According to PET-OMat-S (machine-learned potential), Fe2Mn (Fmmm) has a cell volume per atom of 11.2 A^3/atom.
According to DFT (PBE), the (101) surface of L10 NiFe (P4/mmm) (12.3 Å film) has a work function of 4.87 eV.
According to WC, the O4TiV(100) surface (P-42_1m) (film thickness 6.8 Å) (remark: doubtful: it includes the strain energy of another functional's geometry) has a specific surface energy of 0.90 J/m².
According to DFT-LDA, a sheet of graphite (C) (P63/mmc) (2 layers) (remark: doubtful: differences from other cells or methods may come from unequal k-meshes, smearings or other settings) has an energy of cleavage of 0.17 J/m².
According to DFT (PBE), CoMoSi (Pnma) has a cell volume per atom of 12.6 A^3/atom.
At the DFT (PBE) level, the Al3AsNP(11-20) surface (P3m1) (film thickness 7.3 Å) shows a CBM depth below vacuum of 3.84 eV.
At the PBE+D3(BJ) level, S6Ti2Zr (P-3m1) shows an a-axis lattice constant of 3.465 Å and a cell parameter along the c axis of 16.66 Å.
According to HSE03, MgSe2Sr (R-3m) ((0001) biaxial strain ε = -1.5% (a {111} plane of the underlying cubic structure)) has a calculated largest energy gap near the Fermi level of 3.083 eV and a calculated energy separation between the highest filled and lowest empty states of 3.083 eV.
At the DFT (PBEsol) level, the L21 Ru2SnTi(110) surface (film thickness 4.4 Å) shows a calculated band-gap energy of 0.00 eV.
According to DFT (PBE), a neutral Pd vacancy (4-fold site) in Pd6Si2Ge (P3) (27-atom cell) has an electronic DOS in a window of about ±0.4 eV centered on the Fermi energy of 0.232 states/eV per atom.
According to rev-vdW-DF2, a sheet of BN (P-6m2) (1 layer) has a conduction-band effective mass of 0.96 m0.
According to DFT (PBE), CdMg3O4 (C2/m) has a shortest interatomic distance of 2.091 Å.